Relaxed structures from a DFT study of an adatom of Sn on free-standing monolayer phosphorene

They can include metastable forms and reference structures, such as a clean host or a free molecule. Learned potentials proposed many of the starting structures, and made any amorphous part.

A slab (P144Sn, charge +2), relaxed in r2SCAN+rVV10:
145
Lattice="19.7268 0 0 0 27.5215 0 0 0 18" pbc="T T F"
P 0 4.172 7.031
P 1.664 2.738 7.084
P 18.063 2.738 7.085
P 0 26.949 7.142
P 4.95 2.7 7.219
P 14.777 2.7 7.22
P 3.32 4.196 7.184
P 6.592 4.18 7.249
P 16.407 4.196 7.185
P 8.227 2.696 7.274
P 11.5 2.696 7.275
P 9.864 4.177 7.274
P 13.135 4.18 7.251
P 4.93 7.306 7.332
P 8.221 7.301 7.335
P 11.506 7.301 7.336
P 14.797 7.306 7.333
P 1.643 7.352 7.29
P 18.084 7.352 7.29
P 0 8.82 7.342
P 1.694 25.542 7.301
P 18.033 25.542 7.302
P 3.271 27.089 7.33
P 6.58 27.112 7.346
P 9.864 27.108 7.347
P 13.147 27.112 7.347
P 16.456 27.089 7.331
P 3.303 8.796 7.357
P 6.577 8.773 7.375
P 9.864 8.775 7.374
P 13.15 8.773 7.376
P 16.424 8.796 7.358
P 0 22.483 7.443
P 4.933 25.646 7.389
P 8.22 25.634 7.382
P 11.507 25.634 7.382
P 14.794 25.646 7.39
P 1.646 11.904 7.461
P 4.934 11.893 7.464
P 8.219 11.883 7.466
P 11.508 11.883 7.466
P 14.793 11.893 7.465
P 18.081 11.904 7.461
P 0 13.371 7.481
P 3.294 13.367 7.485
P 6.581 13.358 7.491
P 9.864 13.352 7.493
P 13.146 13.358 7.491
P 16.433 13.367 7.486
P 1.647 16.465 7.522
P 4.938 16.466 7.526
P 8.223 16.466 7.528
P 11.504 16.466 7.529
P 14.789 16.466 7.526
P 18.08 16.465 7.522
P 0 17.931 7.521
P 3.293 17.932 7.523
P 6.581 17.935 7.529
P 9.864 17.937 7.528
P 13.146 17.935 7.529
P 16.434 17.932 7.524
P 1.653 21.024 7.469
P 4.944 21.034 7.485
P 14.783 21.034 7.486
P 18.074 21.024 7.47
P 8.223 21.053 7.492
P 11.505 21.053 7.493
P 3.297 22.494 7.456
P 6.575 22.518 7.465
P 9.864 22.525 7.47
P 13.152 22.518 7.466
P 16.43 22.494 7.456
P 1.565 1.836 9.138
P 18.162 1.837 9.139
P 0 5.053 9.101
P 0 0.295 9.192
P 4.937 1.951 9.341
P 14.79 1.95 9.342
P 3.281 4.943 9.302
P 16.446 4.943 9.303
P 9.863 0.447 9.423
P 3.295 0.475 9.422
P 6.568 0.46 9.418
P 13.159 0.459 9.419
P 16.433 0.475 9.423
P 8.221 1.925 9.388
P 11.506 1.925 9.389
P 6.579 4.956 9.362
P 9.863 4.966 9.381
P 13.148 4.956 9.363
P 4.927 6.417 9.402
P 8.217 6.435 9.409
P 11.51 6.435 9.409
P 14.8 6.417 9.403
P 1.674 6.452 9.364
P 18.053 6.452 9.365
P 1.638 24.83 9.432
P 18.089 24.83 9.433
P 6.573 9.538 9.49
P 9.863 9.535 9.49
P 13.154 9.538 9.491
P 0 9.563 9.462
P 3.285 9.554 9.474
P 16.442 9.554 9.474
P 1.646 11.027 9.528
P 4.935 11.015 9.534
P 8.22 11.007 9.536
P 11.507 11.007 9.536
P 14.792 11.016 9.534
P 18.081 11.027 9.529
P 0 23.359 9.507
P 3.29 23.374 9.525
P 6.576 23.393 9.536
P 9.863 23.398 9.541
P 13.151 23.393 9.537
P 16.437 23.374 9.526
P 4.925 24.856 9.496
P 8.217 24.869 9.496
P 11.51 24.869 9.497
P 14.802 24.856 9.497
P 9.863 14.149 9.595
P 0 14.16 9.583
P 3.29 14.158 9.587
P 6.577 14.153 9.593
P 13.149 14.153 9.593
P 16.437 14.158 9.587
P 1.646 15.63 9.606
P 4.936 15.627 9.61
P 8.222 15.624 9.612
P 11.505 15.624 9.612
P 14.791 15.627 9.61
P 18.081 15.63 9.606
P 0 18.771 9.602
P 3.291 18.773 9.606
P 6.581 18.775 9.613
P 9.863 18.782 9.611
P 13.146 18.775 9.613
P 16.436 18.773 9.606
P 1.645 20.242 9.575
P 4.935 20.244 9.588
P 14.792 20.244 9.588
P 18.082 20.242 9.575
P 8.22 20.253 9.594
P 11.507 20.253 9.594
Sn 0.002 3.145 10.969

A slab (P144Sn, charge +2, net moment 2 μB), relaxed in r2SCAN+rVV10:
145
Lattice="19.7268 0 0 0 27.5215 0 0 0 18" pbc="T T F"
P 1.649 2.721 6.977
P 19.711 4.14 6.969
P 1.673 7.357 7.044
P 4.93 2.703 7.075
P 8.214 2.699 7.098
P 11.5 2.696 7.094
P 14.784 2.686 7.076
P 18.064 2.676 7.057
P 3.296 4.185 7.05
P 6.576 4.176 7.069
P 9.86 4.167 7.087
P 13.146 4.163 7.089
P 16.43 4.159 7.067
P 4.947 7.333 7.062
P 8.235 7.307 7.085
P 11.525 7.29 7.108
P 14.813 7.271 7.131
P 18.112 7.285 7.135
P 13.176 8.748 7.132
P 16.457 8.739 7.146
P 3.32 8.826 7.068
P 6.603 8.791 7.09
P 9.887 8.764 7.112
P 19.724 8.79 7.105
P 1.648 11.9 7.145
P 4.941 11.9 7.141
P 8.229 11.893 7.146
P 1.637 25.6 7.145
P 14.756 25.598 7.13
P 18.039 25.564 7.107
P 19.687 27.032 7.078
P 9.835 27.099 7.143
P 13.125 27.081 7.118
P 16.413 27.056 7.095
P 11.517 11.885 7.155
P 14.805 11.881 7.16
P 18.086 11.89 7.157
P 13.161 13.348 7.173
P -0.001 13.364 7.161
P 3.294 13.368 7.157
P 6.588 13.364 7.161
P 9.875 13.353 7.169
P 16.441 13.357 7.171
P 1.639 16.469 7.191
P 4.928 16.469 7.194
P 8.215 16.471 7.197
P 11.502 16.471 7.198
P 14.789 16.469 7.195
P 18.077 16.468 7.192
P 3.283 17.938 7.201
P 6.571 17.936 7.205
P 9.857 17.935 7.206
P 13.144 17.934 7.203
P 16.432 17.936 7.199
P 19.721 17.937 7.198
P 1.634 21.036 7.194
P 4.919 21.044 7.205
P 11.484 21.047 7.203
P 14.772 21.036 7.193
P 18.066 21.033 7.189
P 8.198 21.052 7.209
P 3.274 22.509 7.198
P 6.555 22.518 7.202
P 9.842 22.515 7.197
P 13.131 22.507 7.186
P 16.418 22.5 7.18
P 19.712 22.5 7.185
P 8.184 25.642 7.174
P 11.473 25.626 7.153
P 4.903 25.651 7.189
P 3.248 27.104 7.168
P 6.547 27.117 7.166
P 1.562 1.841 9.039
P 0.07 5.04 9.023
P 3.291 5.015 9.144
P 1.692 6.532 9.129
P 4.942 6.492 9.149
P 19.668 0.349 9.157
P 9.845 0.435 9.223
P 13.137 0.414 9.2
P 16.418 0.389 9.177
P 6.552 0.458 9.244
P 4.918 1.947 9.193
P 8.209 1.914 9.207
P 11.5 1.889 9.194
P 14.788 1.871 9.173
P 18.069 1.866 9.159
P 16.442 4.935 9.178
P 6.571 5.011 9.157
P 9.86 4.994 9.18
P 13.15 4.968 9.191
P 11.515 6.448 9.194
P 14.808 6.425 9.215
P 18.08 6.421 9.232
P 8.223 6.468 9.172
P 0.017 9.583 9.205
P 3.301 9.586 9.181
P 6.585 9.575 9.197
P 9.873 9.568 9.213
P 13.165 9.563 9.228
P 16.457 9.569 9.236
P 8.232 11.038 9.227
P 11.52 11.029 9.236
P 14.807 11.032 9.244
P 18.094 11.046 9.24
P 1.658 11.055 9.225
P 4.947 11.051 9.221
P 1.616 24.812 9.248
P 14.774 24.819 9.239
P 18.058 24.809 9.222
P 3.28 0.462 9.26
P 0 14.162 9.261
P 3.288 14.161 9.259
P 6.577 14.16 9.263
P 9.865 14.16 9.269
P 13.154 14.161 9.271
P 16.44 14.163 9.268
P 1.644 15.632 9.276
P 4.932 15.629 9.278
P 8.221 15.626 9.282
P 11.509 15.625 9.283
P 14.795 15.63 9.282
P 18.083 15.633 9.279
P 3.276 18.753 9.295
P 6.564 18.755 9.299
P 9.851 18.76 9.299
P 13.139 18.759 9.296
P 16.428 18.756 9.292
P 19.715 18.754 9.291
P 1.632 20.224 9.289
P 4.919 20.223 9.298
P 8.205 20.225 9.301
P 11.494 20.225 9.296
P 14.783 20.225 9.29
P 18.071 20.225 9.286
P 3.265 23.349 9.283
P 16.412 23.343 9.262
P 19.701 23.34 9.267
P 6.553 23.362 9.288
P 9.84 23.365 9.28
P 13.128 23.356 9.269
P 4.903 24.826 9.28
P 8.195 24.832 9.272
P 11.487 24.827 9.256
Sn 0.816 3.451 11.031

A slab (P144Sn), relaxed in r2SCAN+rVV10:
145
Lattice="19.7268 0 0 0 27.5215 0 0 0 18" pbc="T T F"
P 14.748 2.786 7.027
P 13.084 4.246 7.033
P 16.375 4.276 7.021
P 1.709 20.951 7.031
P 4.999 20.982 7.044
P 3.335 22.441 7.036
P 18.077 25.664 7.008
P 0.008 27.083 7.008
P 4.884 2.67 7.143
P 8.176 2.698 7.096
P 11.469 2.739 7.052
P 18.003 2.775 7.064
P 3.235 4.132 7.147
P 6.518 4.152 7.115
P 9.807 4.186 7.075
P 19.696 4.188 7.103
P 1.623 7.29 7.104
P 4.903 7.283 7.103
P 8.189 7.293 7.088
P 11.475 7.308 7.073
P 14.762 7.313 7.071
P 18.061 7.303 7.088
P 3.267 8.758 7.097
P 6.544 8.757 7.093
P 9.827 8.772 7.081
P 13.116 8.785 7.071
P 16.416 8.775 7.074
P 19.712 8.765 7.088
P 1.644 11.88 7.087
P 4.932 11.88 7.087
P 8.219 11.88 7.084
P 11.505 11.881 7.083
P 14.794 11.882 7.083
P 18.082 11.881 7.085
P 0.001 13.35 7.087
P 3.29 13.349 7.087
P 6.577 13.35 7.086
P 9.864 13.351 7.085
P 13.151 13.351 7.087
P 16.439 13.351 7.088
P 4.967 16.445 7.081
P 1.668 16.453 7.083
P 8.255 16.457 7.09
P 11.539 16.472 7.1
P 14.816 16.471 7.103
P 18.098 16.463 7.095
P 0.023 17.925 7.096
P 3.321 17.916 7.082
P 6.608 17.922 7.084
P 9.894 17.936 7.097
P 13.18 17.945 7.11
P 16.46 17.939 7.111
P 8.276 21.042 7.084
P 18.115 21.038 7.108
P 11.565 21.075 7.121
P 0.081 22.451 7.069
P 6.614 22.489 7.062
P 9.907 22.529 7.102
P 13.199 22.557 7.146
P 1.643 25.61 7.112
P 4.931 25.618 7.078
P 8.221 25.636 7.086
P 11.515 25.648 7.097
P 14.805 25.663 7.097
P 3.279 27.085 7.099
P 6.568 27.1 7.098
P 9.862 27.111 7.083
P 13.153 27.129 7.074
P 16.441 27.136 7.11
P 1.578 2.681 7.159
P 14.848 21.095 7.152
P 16.506 22.545 7.163
P 19.613 0.429 9.062
P 13.161 0.474 9.143
P 11.496 1.914 9.142
P 14.782 1.962 9.111
P 18.003 1.981 9.149
P 13.112 5.02 9.138
P 16.392 5.023 9.133
P 1.691 20.205 9.143
P 4.971 20.209 9.149
P 3.301 23.268 9.118
P 4.923 24.756 9.149
P 18.196 24.8 9.063
P 3.266 0.337 9.205
P 6.565 0.381 9.196
P 9.865 0.427 9.167
P 16.425 0.443 9.209
P 4.899 1.834 9.227
P 8.197 1.872 9.183
P 3.248 4.997 9.219
P 6.542 4.995 9.196
P 9.832 5.006 9.166
P 19.682 5.013 9.186
P 1.609 6.474 9.197
P 4.898 6.464 9.196
P 8.184 6.469 9.178
P 11.468 6.486 9.162
P 14.751 6.495 9.158
P 18.041 6.488 9.176
P 3.276 9.591 9.182
P 6.561 9.589 9.179
P 9.846 9.59 9.171
P 13.132 9.591 9.165
P 16.423 9.588 9.166
P 19.715 9.59 9.175
P 1.633 11.06 9.177
P 4.921 11.061 9.178
P 8.205 11.061 9.174
P 11.491 11.061 9.172
P 14.781 11.058 9.171
P 18.07 11.057 9.173
P 0.013 14.169 9.177
P 3.302 14.168 9.176
P 6.593 14.165 9.177
P 9.879 14.165 9.178
P 13.162 14.165 9.18
P 16.45 14.166 9.18
P 1.659 15.638 9.174
P 4.951 15.635 9.173
P 8.237 15.636 9.178
P 11.522 15.637 9.185
P 14.807 15.635 9.187
P 18.095 15.636 9.181
P 0.041 18.741 9.185
P 3.332 18.733 9.169
P 6.616 18.743 9.173
P 9.9 18.76 9.187
P 13.185 18.765 9.203
P 16.474 18.755 9.204
P 8.252 20.222 9.175
P 11.542 20.234 9.203
P 14.835 20.232 9.224
P 18.127 20.216 9.193
P 0.078 23.248 9.153
P 6.588 23.316 9.151
P 9.887 23.359 9.188
P 13.184 23.396 9.23
P 1.657 24.785 9.212
P 8.219 24.803 9.171
P 11.519 24.849 9.197
P 14.817 24.893 9.204
P 1.612 1.809 9.254
P 16.471 23.42 9.256
Sn 18.901 26.377 10.992

A slab (P144Sn, net moment 2 μB), relaxed in r2SCAN+rVV10:
145
Lattice="19.7268 0 0 0 27.5215 0 0 0 18" pbc="T T F"
P 1.648 7.289 7.043
P 4.935 7.289 7.043
P 8.22 7.29 7.041
P 11.505 7.289 7.043
P 14.792 7.288 7.043
P 18.083 7.285 7.049
P 0.001 8.755 7.027
P 3.292 8.76 7.026
P 6.578 8.762 7.026
P 9.862 8.762 7.026
P 13.148 8.76 7.026
P 16.439 8.755 7.027
P 1.645 11.874 7.001
P 4.933 11.875 7.002
P 8.22 11.875 7.002
P 11.507 11.875 7.002
P 14.794 11.874 7.001
P 18.083 11.874 7.001
P 0.001 13.343 6.997
P 3.289 13.345 6.997
P 6.576 13.346 6.997
P 9.864 13.346 6.997
P 13.151 13.345 6.997
P 16.439 13.343 6.997
P 1.65 16.461 6.998
P 4.937 16.463 7.001
P 8.22 16.467 7.003
P 11.503 16.463 7.002
P 14.789 16.46 6.998
P 18.083 16.46 6.995
P 0.003 17.928 7.01
P 3.293 17.933 7.013
P 6.577 17.938 7.013
P 9.863 17.938 7.013
P 13.147 17.933 7.013
P 16.436 17.928 7.01
P 1.668 21.021 7.023
P 14.771 21.02 7.023
P 18.083 21.023 7.023
P 4.938 21.061 7.047
P 8.22 21.067 7.049
P 11.502 21.061 7.048
P 0.013 22.482 7.045
P 16.426 22.481 7.044
P 18.083 25.67 7.016
P 1.655 2.728 7.102
P 4.925 2.712 7.088
P 8.22 2.701 7.091
P 11.514 2.711 7.089
P 14.786 2.727 7.101
P 18.082 2.718 7.116
P 0.005 4.189 7.079
P 3.302 4.207 7.063
P 6.576 4.171 7.075
P 9.864 4.171 7.075
P 13.139 4.205 7.063
P 16.434 4.19 7.078
P 3.285 22.522 7.069
P 6.576 22.537 7.071
P 9.864 22.537 7.071
P 13.155 22.522 7.069
P 1.635 25.643 7.129
P 4.923 25.644 7.105
P 8.22 25.644 7.101
P 11.517 25.644 7.105
P 14.806 25.643 7.126
P 3.276 27.115 7.121
P 6.571 27.113 7.104
P 9.869 27.113 7.104
P 13.163 27.116 7.119
P 16.443 27.111 7.165
P 19.724 27.11 7.16
P 18.085 24.703 9.03
P 1.646 6.493 9.142
P 4.937 6.494 9.142
P 8.22 6.487 9.138
P 11.503 6.494 9.142
P 14.793 6.493 9.143
P 0.001 9.597 9.108
P 3.29 9.598 9.108
P 6.578 9.6 9.108
P 9.862 9.6 9.108
P 13.15 9.598 9.108
P 16.439 9.597 9.109
P 1.645 11.066 9.096
P 4.933 11.068 9.098
P 8.22 11.072 9.098
P 11.507 11.068 9.097
P 14.795 11.066 9.096
P 18.083 11.065 9.096
P 0.001 14.166 9.086
P 3.29 14.166 9.087
P 6.577 14.165 9.087
P 9.862 14.165 9.087
P 13.15 14.166 9.087
P 16.439 14.166 9.086
P 1.645 15.635 9.085
P 4.934 15.635 9.088
P 8.22 15.636 9.089
P 11.506 15.634 9.088
P 14.794 15.634 9.086
P 18.083 15.635 9.083
P 0.002 18.73 9.106
P 3.294 18.734 9.11
P 6.578 18.743 9.11
P 9.862 18.743 9.11
P 13.145 18.734 9.111
P 16.438 18.73 9.106
P 1.646 20.198 9.109
P 4.933 20.21 9.125
P 8.22 20.213 9.127
P 11.507 20.21 9.126
P 14.793 20.198 9.11
P 18.083 20.198 9.108
P 3.272 0.431 9.203
P 6.568 0.424 9.189
P 9.872 0.424 9.189
P 13.169 0.431 9.202
P 19.677 0.429 9.247
P 1.649 1.924 9.198
P 4.921 1.895 9.184
P 8.22 1.889 9.183
P 11.519 1.894 9.184
P 14.793 1.922 9.197
P 18.083 1.973 9.225
P 0.002 5.024 9.161
P 3.292 5.025 9.15
P 6.576 5.019 9.155
P 9.864 5.019 9.155
P 13.148 5.024 9.151
P 16.438 5.024 9.16
P 18.083 6.494 9.151
P 0.027 23.259 9.155
P 3.284 23.32 9.173
P 6.574 23.336 9.17
P 9.865 23.337 9.17
P 13.157 23.32 9.173
P 16.413 23.262 9.154
P 1.626 24.79 9.204
P 4.922 24.8 9.186
P 8.22 24.809 9.185
P 11.518 24.8 9.186
P 14.813 24.791 9.201
P 16.491 0.425 9.255
Sn 18.12 26.323 11.005

A slab (P144Sn), relaxed in r2SCAN+rVV10:
145
Lattice="19.7268 0 0 0 27.5215 0 0 0 18" pbc="T T F"
P 1.646 11.865 7.202
P 4.935 11.867 7.202
P 8.222 11.868 7.203
P 11.505 11.868 7.203
P 14.793 11.867 7.202
P 18.082 11.865 7.202
P 0 13.335 7.176
P 3.289 13.336 7.176
P 6.578 13.339 7.176
P 9.864 13.341 7.178
P 13.149 13.339 7.177
P 16.438 13.336 7.176
P 1.646 16.467 7.158
P 4.935 16.468 7.161
P 8.223 16.466 7.162
P 11.504 16.466 7.162
P 14.793 16.468 7.161
P 18.082 16.467 7.158
P 0.001 17.936 7.177
P 3.29 17.938 7.177
P 6.58 17.938 7.177
P 9.864 17.941 7.175
P 13.147 17.938 7.177
P 16.438 17.938 7.177
P 1.655 21.058 7.236
P 4.952 21.053 7.236
P 8.222 21.078 7.25
P 11.506 21.077 7.25
P 14.776 21.053 7.236
P 18.072 21.058 7.236
P 4.945 7.28 7.349
P 14.783 7.281 7.349
P 0.001 8.745 7.3
P 3.294 8.744 7.299
P 9.864 8.733 7.303
P 16.433 8.745 7.299
P 6.589 8.75 7.293
P 13.139 8.75 7.293
P 0 22.519 7.271
P 3.308 22.522 7.313
P 6.577 22.546 7.294
P 9.864 22.548 7.301
P 13.151 22.545 7.294
P 16.42 22.522 7.313
P 1.647 7.277 7.374
P 8.22 7.267 7.357
P 11.508 7.267 7.357
P 18.08 7.277 7.373
P 1.616 25.71 7.356
P 8.214 25.66 7.42
P 11.514 25.66 7.42
P 18.111 25.71 7.357
P 8.216 2.676 7.532
P 11.512 2.676 7.531
P 6.564 4.132 7.512
P 9.864 4.141 7.492
P 13.164 4.133 7.511
P 0 4.218 7.526
P 3.297 4.178 7.499
P 16.43 4.179 7.499
P 4.891 25.691 7.457
P 14.837 25.692 7.457
P 6.564 27.126 7.487
P 9.864 27.129 7.47
P 13.164 27.127 7.487
P 3.254 27.177 7.526
P 16.474 27.177 7.527
P 1.616 2.731 7.628
P 4.913 2.677 7.567
P 14.814 2.678 7.567
P 18.111 2.731 7.628
P 0.001 27.019 8.102
P 1.645 15.644 9.247
P 18.083 15.644 9.247
P 1.647 11.1 9.313
P 4.937 11.102 9.312
P 8.223 11.102 9.314
P 11.504 11.102 9.314
P 14.791 11.102 9.312
P 18.081 11.1 9.313
P 0 14.178 9.257
P 3.289 14.178 9.257
P 6.577 14.179 9.258
P 9.864 14.178 9.26
P 13.15 14.179 9.259
P 16.439 14.178 9.257
P 4.933 15.645 9.25
P 8.221 15.646 9.252
P 11.507 15.646 9.252
P 14.795 15.645 9.25
P 0.001 18.719 9.28
P 3.292 18.724 9.279
P 6.583 18.719 9.282
P 9.864 18.728 9.279
P 13.145 18.718 9.282
P 16.436 18.724 9.279
P 1.644 20.188 9.302
P 4.941 20.186 9.306
P 8.22 20.194 9.315
P 11.508 20.194 9.315
P 14.787 20.185 9.306
P 18.084 20.188 9.302
P 1.696 24.706 9.33
P 18.031 24.705 9.33
P 0.001 9.636 9.359
P 3.293 9.635 9.359
P 6.581 9.635 9.356
P 9.864 9.632 9.362
P 13.147 9.635 9.356
P 16.434 9.635 9.359
P 3.33 23.224 9.444
P 16.397 23.223 9.444
P 0.001 23.283 9.373
P 6.58 23.294 9.416
P 9.864 23.293 9.42
P 13.148 23.294 9.415
P 3.305 5.096 9.549
P 9.864 5.052 9.543
P 16.423 5.097 9.549
P 8.223 6.523 9.479
P 11.505 6.523 9.479
P 1.664 6.573 9.502
P 4.949 6.556 9.471
P 14.779 6.557 9.471
P 18.063 6.573 9.502
P 4.927 24.75 9.5
P 14.801 24.749 9.5
P 8.221 24.761 9.475
P 11.507 24.761 9.475
P 3.207 0.431 9.645
P 6.58 0.365 9.595
P 9.864 0.372 9.584
P 13.148 0.366 9.595
P 16.521 0.431 9.646
P 8.221 1.846 9.617
P 11.508 1.846 9.617
P 0 5.115 9.568
P 6.573 5.064 9.554
P 13.155 5.064 9.554
P 4.932 1.827 9.661
P 14.796 1.827 9.66
P 1.847 2.208 9.78
P 17.879 2.209 9.78
P 0 1.729 10.842
Sn 0 26.56 10.826

A slab (P144Sn, charge +1, net moment 1 μB), relaxed in r2SCAN+rVV10:
145
Lattice="19.7268 0 0 0 27.5215 0 0 0 18" pbc="T T F"
P 1.654 25.667 6.981
P 19.719 27.088 6.985
P 4.952 2.736 7.072
P 8.242 2.709 7.096
P 11.532 2.693 7.121
P 14.818 2.678 7.149
P 1.677 2.762 7.057
P 0.001 4.193 7.107
P 3.325 4.229 7.06
P 6.609 4.194 7.083
P 9.893 4.171 7.108
P 13.181 4.157 7.133
P 1.653 7.3 7.107
P 4.948 7.3 7.099
P 8.235 7.29 7.103
P 11.523 7.28 7.114
P 14.809 7.279 7.123
P 18.09 7.29 7.123
P 13.166 8.749 7.112
P 0.003 8.763 7.104
P 3.3 8.768 7.094
P 6.595 8.766 7.096
P 9.882 8.755 7.104
P 16.445 8.756 7.112
P 1.645 11.88 7.101
P 4.934 11.881 7.099
P 8.221 11.88 7.101
P 11.506 11.878 7.102
P 14.792 11.878 7.103
P 18.081 11.879 7.103
P -0.002 13.348 7.102
P 13.149 13.349 7.101
P 16.436 13.348 7.101
P 3.289 13.35 7.103
P 6.578 13.351 7.103
P 9.864 13.35 7.102
P 1.64 16.465 7.108
P 4.924 16.472 7.115
P 8.204 16.478 7.113
P 11.488 16.472 7.106
P 14.776 16.461 7.099
P 18.071 16.461 7.099
P 3.28 17.938 7.127
P 6.56 17.948 7.124
P 9.847 17.946 7.115
P 13.135 17.937 7.105
P 16.422 17.928 7.104
P 19.717 17.929 7.113
P 1.641 21.031 7.108
P 14.761 21.031 7.083
P 18.044 20.995 7.066
P 4.909 21.081 7.149
P 8.19 21.071 7.13
P 11.478 21.056 7.106
P 3.253 22.533 7.147
P 6.552 22.549 7.144
P 9.84 22.534 7.118
P 13.13 22.518 7.093
P 16.419 22.489 7.072
P 19.692 22.462 7.059
P 4.939 25.647 7.082
P 8.222 25.642 7.106
P 11.504 25.637 7.103
P 14.788 25.631 7.081
P 18.07 25.628 7.063
P 3.303 27.127 7.065
P 6.584 27.121 7.084
P 9.866 27.114 7.105
P 13.149 27.109 7.105
P 16.433 27.106 7.084
P 18.115 2.692 7.153
P 16.462 4.146 7.151
P 0.077 0.458 9.04
P 1.569 24.77 9.034
P 1.699 1.949 9.146
P 19.672 23.281 9.145
P 16.445 0.349 9.198
P 3.297 0.43 9.16
P 6.578 0.426 9.174
P 9.866 0.409 9.198
P 13.154 0.382 9.209
P 14.812 1.842 9.235
P 4.948 1.908 9.164
P 8.229 1.889 9.188
P 11.521 1.87 9.212
P 0.023 5.011 9.196
P 3.31 5.012 9.164
P 6.593 5.002 9.179
P 9.878 4.993 9.199
P 13.168 4.989 9.219
P 16.46 4.997 9.23
P 1.666 6.481 9.196
P 4.954 6.478 9.188
P 8.238 6.469 9.194
P 11.523 6.461 9.207
P 14.81 6.462 9.218
P 18.1 6.474 9.217
P 0.005 9.59 9.19
P 3.295 9.588 9.183
P 6.584 9.586 9.186
P 9.871 9.584 9.192
P 13.157 9.585 9.197
P 16.443 9.59 9.197
P 1.651 11.058 9.189
P 4.94 11.056 9.188
P 8.228 11.055 9.19
P 11.513 11.055 9.192
P 14.797 11.058 9.194
P 18.087 11.06 9.193
P 3.284 14.167 9.194
P 6.573 14.169 9.195
P 9.857 14.173 9.193
P 13.142 14.172 9.192
P 16.43 14.171 9.19
P 19.72 14.169 9.191
P 1.638 15.636 9.193
P 4.927 15.637 9.199
P 8.213 15.642 9.199
P 11.499 15.644 9.194
P 14.785 15.641 9.189
P 18.075 15.639 9.187
P 16.414 18.749 9.193
P 19.705 18.747 9.203
P 3.272 18.756 9.219
P 6.561 18.768 9.218
P 9.847 18.768 9.207
P 13.131 18.759 9.195
P 1.621 20.218 9.2
P 4.911 20.233 9.23
P 8.203 20.24 9.217
P 11.492 20.236 9.198
P 14.776 20.226 9.181
P 18.06 20.216 9.17
P 13.144 23.339 9.184
P 16.423 23.321 9.162
P 3.288 23.392 9.246
P 6.559 23.384 9.231
P 9.851 23.356 9.208
P 8.217 24.843 9.208
P 11.505 24.818 9.195
P 14.792 24.803 9.17
P 18.074 24.799 9.157
P 4.926 24.877 9.193
P 18.083 1.835 9.254
Sn 0.828 26.372 11.019

A slab (P144Sn, charge +2), relaxed in HSE06:
145
Lattice="19.7035 0 0 0 27.4992 0 0 0 18" pbc="T T F"
P 0 4.173 7.037
P 1.664 2.743 7.081
P 18.039 2.743 7.081
P 0 26.946 7.1
P 4.946 2.7 7.224
P 14.757 2.699 7.223
P 3.32 4.196 7.188
P 16.383 4.196 7.188
P 1.695 25.543 7.24
P 18.009 25.542 7.24
P 8.218 2.694 7.284
P 11.486 2.694 7.284
P 6.586 4.177 7.258
P 9.852 4.173 7.284
P 13.117 4.177 7.258
P 1.64 7.319 7.264
P 4.925 7.275 7.305
P 8.211 7.269 7.307
P 11.493 7.269 7.307
P 14.779 7.275 7.305
P 18.064 7.319 7.265
P 6.57 8.741 7.313
P 9.852 8.743 7.311
P 13.134 8.741 7.313
P 0 8.788 7.286
P 3.299 8.763 7.299
P 16.405 8.763 7.299
P 8.21 11.847 7.319
P 11.494 11.847 7.319
P 1.644 11.868 7.315
P 4.927 11.856 7.318
P 14.777 11.856 7.318
P 18.06 11.868 7.315
P 0 13.336 7.301
P 3.29 13.332 7.305
P 6.572 13.322 7.309
P 9.852 13.316 7.31
P 13.132 13.322 7.309
P 16.414 13.331 7.305
P 1.645 16.45 7.298
P 4.931 16.45 7.301
P 8.213 16.45 7.303
P 11.491 16.45 7.303
P 14.773 16.45 7.301
P 18.059 16.45 7.298
P 0 17.918 7.296
P 3.288 17.919 7.299
P 6.572 17.921 7.303
P 9.852 17.923 7.303
P 13.132 17.921 7.303
P 16.415 17.919 7.299
P 1.652 21.029 7.29
P 4.938 21.041 7.305
P 14.765 21.041 7.305
P 18.052 21.029 7.29
P 8.213 21.061 7.312
P 11.491 21.061 7.312
P 0 22.489 7.296
P 3.292 22.502 7.31
P 6.567 22.526 7.32
P 9.852 22.533 7.325
P 13.137 22.526 7.32
P 16.412 22.502 7.31
P 4.929 25.649 7.326
P 8.211 25.639 7.321
P 11.493 25.639 7.321
P 14.775 25.649 7.326
P 3.267 27.091 7.302
P 6.572 27.115 7.319
P 9.852 27.111 7.32
P 13.131 27.115 7.318
P 16.437 27.091 7.301
P 1.561 1.829 9.115
P 18.143 1.829 9.115
P 0 5.046 9.093
P 0 0.289 9.151
P 4.93 1.942 9.328
P 14.774 1.941 9.328
P 3.28 4.948 9.291
P 16.424 4.947 9.291
P 1.671 6.454 9.338
P 18.032 6.453 9.339
P 1.635 24.781 9.34
P 18.068 24.781 9.34
P 6.559 0.448 9.392
P 9.852 0.435 9.399
P 13.145 0.447 9.392
P 3.288 0.465 9.391
P 16.416 0.465 9.391
P 8.211 1.915 9.381
P 11.493 1.914 9.381
P 6.572 4.96 9.355
P 9.852 4.971 9.374
P 13.132 4.96 9.355
P 4.922 6.425 9.378
P 8.207 6.443 9.384
P 11.496 6.442 9.384
P 14.781 6.425 9.378
P 0 9.584 9.373
P 3.281 9.574 9.383
P 6.566 9.558 9.395
P 9.852 9.555 9.394
P 13.138 9.558 9.395
P 16.423 9.574 9.383
P 1.645 11.049 9.394
P 4.93 11.036 9.399
P 8.211 11.027 9.4
P 11.493 11.027 9.4
P 14.774 11.036 9.399
P 18.059 11.049 9.394
P 0 14.164 9.376
P 3.286 14.162 9.379
P 6.57 14.157 9.383
P 9.852 14.153 9.384
P 13.134 14.157 9.383
P 16.418 14.162 9.379
P 1.644 15.631 9.376
P 4.93 15.629 9.379
P 8.212 15.625 9.381
P 11.491 15.625 9.381
P 14.774 15.629 9.379
P 18.06 15.631 9.376
P 0 18.74 9.373
P 3.287 18.742 9.376
P 6.573 18.744 9.382
P 13.131 18.744 9.382
P 16.417 18.742 9.376
P 9.852 18.751 9.38
P 1.643 20.209 9.368
P 4.929 20.211 9.38
P 8.21 20.22 9.384
P 11.494 20.22 9.384
P 14.774 20.211 9.38
P 18.061 20.208 9.368
P 0 23.308 9.371
P 3.287 23.325 9.39
P 6.568 23.346 9.402
P 13.136 23.346 9.402
P 16.417 23.325 9.39
P 9.852 23.35 9.407
P 4.918 24.808 9.399
P 8.207 24.821 9.402
P 11.496 24.821 9.402
P 14.786 24.808 9.399
Sn 0.001 3.127 10.963
